Computed values

Nb1 O8 Sc2 Ta1 (P2); DFT-PBE (remark: doubtful: it includes the strain energy of another functional's geometry); formation energy referenced to the P2/c phases of ScTaO4 and ScNbO4 -0.037 meV atom⁻¹